Simulation summary

At the r2SCAN level, monoclinic Sc2 Si4 W3 (P2_1/c) shows a ρλ figure of merit along the worst transport axis of 50.5 ×10⁻¹⁶ Ω m².
According to r2SCAN, monoclinic Au4 Ba3 Ca2 (C2/m) has an Im ε_inter at ħω = 0.5 eV of 65, an Im ε_inter at ħω = 0.75 eV of 51, an Im ε_inter at ħω = 1 eV of 34, an Im ε_inter at ħω = 1.25 eV of 23, an Im ε_inter at ħω = 1.5 eV of 15 and an Im ε_inter at ħω = 2 eV of 6.3.
At the r2SCAN shifted to the HSE06 gap+SOC level, monoclinic I4 K2 Na1 Rb1 (P2/m) shows an absorption threshold for vertical transitions at α = 1 μm⁻¹ of 4.48 eV, a calculated absorption onset energy minus bandgap of 0.04 eV, an absorption threshold for vertical transitions at α = 10 μm⁻¹ of 5.61 eV, a direct optical absorption coefficient α at λ = 589 nm of 0.00 per μm and an ideal PCE at 0.5 μm absorber thickness (direct transitions only) of 0.0 %.
According to r2SCAN+U shifted to the HSE06 gap, tetragonal Ag1 As1 Co1 O4 (I-4) has a n_o(589 nm) of 1.83 and a n (E ∥ c, λ = 589 nm) of 1.79.
According to r2SCAN, monoclinic Ag3 Au4 Zn2 (C2/m) has a ρλ figure of merit along the worst transport axis of 12.6 ×10⁻¹⁶ Ω m².
At the r2SCAN+rVV10 shifted to the HSE06 gap level, orthorhombic C6H4F2O (P2_12_12_1) shows a refractive index n_a at 589 nm of 1.73, a refractive index at 589 nm for light polarized along b of 1.78 and a n (E ∥ c, λ = 589 nm) of 1.76.
According to r2SCAN+U+rVV10, monoclinic Ag1 Br5 K1 Mn1 (C2/c) has a volume of 31.0 Å³ per atom.
According to r2SCAN, tetragonal As1 Rh4 Zn3 (P4/mmm) has a ρλ figure of merit along the worst transport axis of 21.9 ×10⁻¹⁶ Ω m².
At the r2SCAN level, CdPd2(PO4)2 (Fddd) shows a distance between the nearest phosphorus and oxygen atoms of 1.54 angstrom, a distance between the nearest palladium and oxygen atoms of 2.01 angstrom and a distance between the nearest cadmium and oxygen atoms of 2.33 angstrom.
According to r2SCAN, SrCu3In3 (Pmmn) has a ħω_p of 4.49 eV, a root-mean-square Fermi velocity of 7.19 ×10⁵ m/s, a ρ_0λ product of 18.6 ×10⁻¹⁶ Ω m², an ω_p,min of 3.66 eV, a Drude plasma energy (maximum over directions) of 5.34 eV and a best-axis ρλ of 13.1 ×10⁻¹⁶ Ω m².
According to r2SCAN, LaNi2Pt (R-3m) has a Bader partial charge averaged over La sites of 1.54 e, a Bader partial charge averaged over Ni sites of -0.22 e and a Bader partial charge averaged over Pt sites of -1.10 e.
According to r2SCAN, orthorhombic Ca6 In1 Pd5 (Immm) has a Bader partial charge averaged over Ca sites of 1.33 e, a Bader partial charge averaged over Pd sites of -1.42 e and a Bader partial charge averaged over In sites of -0.85 e.
At the r2SCAN level, Ce2CmN3 (Immm) shows a Ce spin moment magnitude (with SOC) of 0.53 Bohr magnetons and a magnitude of the Cm spin magnetic moment with spin-orbit coupling of 6.31 Bohr magnetons.
At the r2SCAN level, rhombohedral Ga3 Ni4 Zr1 (R-3m) shows a Zr 4d electron count per atom (filled states) of 3.1, an E_F-referenced center of mass of the occupied Zr 4d partial DOS of -2.39 eV, a Ni 3d electron count per atom (filled states) of 8.9, an E_F-referenced center of mass of the occupied Ni 3d partial DOS of -2.16 eV, a Ga 4s electron count per atom (filled states) of 1.2 and an E_F-referenced center of mass of the occupied Ga 4s partial DOS of -7.41 eV.
According to r2SCAN+rVV10, cubic Ca1 Cd1 Cl6 Cs2 (Fm-3m) has a volume of 29.6 Å³ per atom.
At the r2SCAN+rVV10 shifted to the HSE06 gap level, CsIn2Sn2Br7 (Imm2) shows a refractive index n_a at 589 nm of 2.92, a refractive index at 589 nm for light polarized along b of 2.79 and a n (E ∥ c, λ = 589 nm) of 2.98.
According to r2SCAN, rhombohedral C1 P3 Sc8 Te3 (R-3m) has a CIE L* of 61, a colour parameter a* of 0.00, a color parameter b* of -7 and a metric chroma C*_ab of 7.
According to r2SCAN, KLiCd3O4 (Cm) has a formation energy per atom of -1.39 eV/atom.
According to r2SCAN, ZnGa12Al6 (R-3) has a real part ε_1 of the complex permittivity for 633 nm light of -52 and an absorptive part ε_2 of the complex permittivity for 633 nm light of 24.
At the HSE06 level, Rb2ErPuTe4 (P2/m) (remark: 4f levels left out) shows a calculated band-gap energy of 1.96 eV.
According to r2SCAN, cubic Os1 Pt1 Sc2 (Fm-3m) has a real part ε_1 of the complex permittivity for 633 nm light of -7.4 and an absorptive part ε_2 of the complex permittivity for 633 nm light of 11.
At the r2SCAN level, orthorhombic Dy2 O1 S2 (Pnma) shows a Bader partial charge averaged over Dy sites of 2.05 e, a Bader partial charge averaged over O sites of -1.39 e and a Bader partial charge averaged over S sites of -1.36 e.
According to r2SCAN, monoclinic Al3 Ca3 Ga1 (C2/m) has a ħω_p of 2.77 eV, a root-mean-square Fermi velocity of 3.77 ×10⁵ m/s, a ρ_0λ product of 25.9 ×10⁻¹⁶ Ω m², an ω_p,min of 2.18 eV, a Drude plasma energy (maximum over directions) of 3.58 eV and a best-axis ρλ of 16.5 ×10⁻¹⁶ Ω m².
According to r2SCAN, tetragonal Pd4 S1 (P-42_1c) has a Pd 4d electron count per atom (filled states) of 9.3, an E_F-referenced center of mass of the occupied Pd 4d partial DOS of -2.58 eV, a S 3p electron count per atom (filled states) of 4.2 and an E_F-referenced center of mass of the occupied S 3p partial DOS of -6.36 eV.